Simulation summary

the sodium magnesium gallium oxide NaMg6GaO8 (space group No. 225) was studied in r2SCANh, where its formation energy from the elements equals -2.74 eV per atom.
intermetallic Ba2Ni2Cu (space group No. 8) was studied in r²SCAN, where its total magnetic moment per atom equals 0.00 μ_B/atom.